First-principles data

compound & symmetry & functional & remark & alloy formation enthalpy from the Amm2 parent compounds Zr2CoPd3Ge3 and Zr2CoNi3Ge3 [meV atom⁻¹] \\
\hline
Zr2CoNi2PdGe3 & No. 38 & PET-OMat-S (machine-learned potential) & doubtful: the cell and its end members may not have kept one structure & -5.953 \\